First-principles data

1. BrF2Na (P6_3/mmc, hexagonal): BEEF-vdW hole conductivity effective mass (directional harmonic mean) 1.539 m0
2. Ba4BiBrTe2 (I4/mmm, tetragonal), keeping the Sr4BiTe2Br lattice: optB88-vdW (remark: doubtful: the gap is so narrow that the bands may be crossed or inverted) theoretical bandgap 0.1 eV
3. ordered LiSe0.75S0.25 (P3m1, trigonal): DFT-HSE06 theoretical density 3.315 g/cm³, average nearest-neighbor distance 2.514 angstrom, a-axis length 4.134 angstrom, c-axis length 10.04 angstrom, mean distance d_avg of the 6 nearest atoms from the Li site 2.699 angstrom
4. ordered SrCaCdAsSb0.5P0.5 (Cm, monoclinic): LAK (remark: doubtful: it includes the strain energy of another functional's geometry) ΔHf -1.0 eV per atom
5. TiTaMnNi (F-43m), +0.5% biaxial strain in the (001) plane: DFT-r2SCAN DOS within ~0.2 eV of EF 1.102 states/eV per atom, Fermi velocity averaged over the Fermi surface 2.813 10⁵ m/s, strain energy 0.576 meV atom⁻¹, avg. in-plane stress (+ = tension) 1.318 GPa
6. CuAlO2 (Pna21): DFT-PBEsol G_VRH 43.48 GPa, Young's modulus (Voigt–Reuss–Hill average) 115.5 GPa, isotropic Poisson ratio (VRH) 0.329, isotropic aggregate VP 6.042 km s⁻¹, speed of sound (shear waves, polycrystal) 3.053 km s⁻¹
7. InRuZr2 (P4/mmm, tetragonal), under 8 GPa: DFT-HSE06 volume 19 Å³/atom
8. Ru3Ni (P-6m2): PET-OMat-S (machine-learned potential) B0 263 GPa
9. AuBa2FeN (P4/mmm, tetragonal): r2SCAN+rVV10 magnetization M 0.5 μB/atom
10. AuCuIn2Se4 (I-4, tetragonal): r2SCAN+D3(BJ) volume 26 Å³/atom
11. CaMg2O8P2 (R-3, rhombohedral): DFT-PBEsol lowest optical phonon frequency at Γ (imaginary shown as negative) -70.41 cm^-1, average high-frequency dielectric constant 3.018, orientationally averaged refractive index in the long-wavelength limit 1.737, extraordinary minus ordinary refractive index -0.004
12. K4PdP2S8 (P-1): DFT-r2SCAN theoretical bandgap 1.9 eV